r²SCAN gives the (100) surface of V7Ru (I4/mmm) (4.2 Å film) a calculated E_gap of 0.00 eV.